DFT results

Q: What does HSE06 on r2SCAN+rVV10 geometries give for polar orthorhombic (Pca21) Hf0.5Zr0.5O2 with Ca on 3.12% of the cation sites and Ta on 6.25% of the cation sites (stress-free, one quasi-random Zr15Hf14Ta2CaO64 cell, uniform polarization reversal with oxygen crossing the cation planes, through Pbcm)?
A: The computed VBM–CBM gap (at the transition state) is 5.2 eV.

Task: estimate the HSE06 on r2SCAN geometries result for an O atom (bonded to 1 In and 3 Zn; to 1 In and 2 Zn without the defect; 3.12 Å from the defect) at an O vacancy (charge 0; the missing O was bonded to 1 In and 3 Zn; nearest metals Zn at 1.7 Å, In at 1.8 Å, Zn at 2.1 Å, Zn at 2.2 Å and Zn at 3.2 Å) in amorphous InZnO_x (In/Zn = 1/5) (remark: such values missed their lab check; a learned potential made the glass; includes a lasting rearrangement of the glass).
Answer: oxygen-17 quadrupolar coupling C_Q 4.29 MHz

Task: estimate the RPBE//r2SCAN+rVV10 result for the reaction 1/2 O2(g) → O(surface) on initially bare Si-Co-Si-trilayer-terminated CoSi2(111) after adsorption of 16.4 O per nm² (1.10 nm² cell) (remark: not checked against measurements; a rebuilt layer, which a real surface needn't reach; the slab may be too thin).
Answer: avg. reaction energy, zero to current coverage -3.58 eV and average reaction energy from 12.8 per nm² to this coverage -3.77 eV

Q: What does PBEsol on rescaled r2SCAN geometries give for a freestanding (112) thin film (t = 0.66 nm) of niobium monophosphide [#109] (6 atomic layers, unlike faces with the top one Nb-terminated, with 3.4 O atoms/nm² adsorbed in an ordered layer on the top face) (remark: not checked against measurements)?
A: The adsorption energy per O atom relative to ½ O2 (negative = bound, no ZPE) is -4.21 eV.

Task: estimate the HSE06 result for the Zn-vacancy pair (ZnGa–VP) in gallium monophosphide (charge +1, spin 1/2, about C3v symmetry, nucleus: Ga with 3 P at 2.32 Å, with the most spin, mean of 3 alike) (remark: this charge is never the stable one; the isotropic part lacks core polarization).
Answer: ⁶⁹Ga isotropic hyperfine coupling 125 MHz and axial hyperfine coupling constant b of ⁶⁹Ga (with A∥ = a + 2b) 36.1 MHz

Task: estimate the rev-vdW-DF2//r2SCAN+rVV10 result for CoCp2 adsorbed on fluorinated bixbyite Y2O3(111), with 3.1 bridging F per nm² (coverage 0.52 per nm², intact) (remark: not checked against measurements).
Answer: electronic adsorption energy ΔE_ads, exothermic negative -1.08 eV

Task: estimate the LAK on r2SCAN geometries result for an O atom (bonded to 2 In and 2 Zn; 2.94 Å from the defect) at an O vacancy (charge +2; the missing O was bonded to 2 In and 2 Zn; nearest metals In at 2.2 Å, Zn at 2.2 Å, In at 2.3 Å, Zn at 2.8 Å and Zn at 3.4 Å) in amorphous InZnO_x (In/Zn = 1/2) (remark: such values missed their lab check; a learned potential made the glass).
Answer: oxygen-17 quadrupolar coupling C_Q -3.08 MHz

Q: What does transition-state theory on HSE06-D3(BJ)//r2SCAN+rVV10 with a ωB97M-V cluster correction give for the reaction Si-H* + SiH3(NMe2) → Si-SiH3* + HNMe2 (ligand exchange on a hydrogen-ended surface) on Si(100)-(2×1):H (one H per dimer atom) (1.18 nm² cell) (remark: not checked against measurements)?
A: The log10 of the barrier-crossing rate in s⁻¹ per vacant site from the gas phase at 100 °C and 1 Torr is -9.4, the log10 of the barrier-crossing rate in s⁻¹ per vacant site from the gas phase at 200 °C and 1 Torr is -7.3, the log10 of the barrier-crossing rate in s⁻¹ per vacant site from the gas phase at 300 °C and 1 Torr is -5.9, the log10 of the barrier-crossing rate in s⁻¹ per vacant site from the gas phase at 400 °C and 1 Torr is -4.9, the log10 of the rate constant (s⁻¹) for reaction from the adsorbed state at 100 °C is -3.6 and the log10 of the rate constant (s⁻¹) for reaction from the adsorbed state at 200 °C is -0.4.